Computed values

At the PBEsol level, PtPdGeSi in Pmc21 (remark: doubtful: it includes the strain energy of another functional's geometry) shows an energy of formation of -0.56 eV/atom.
According to PBE, NaCa2Nb3O10 (sodium calcium niobium oxide) in P4/mmm has an energy of formation of -2.70 eV/atom.
According to SevenNet-l3i5 (machine-learned potential), Ba2TiPbO6 in P4/mmm has an energy of formation of -2.36 eV/atom.
According to rev-vdW-DF2, Ge2NCl in Pmn21 has an energy of formation of -0.26 eV/atom.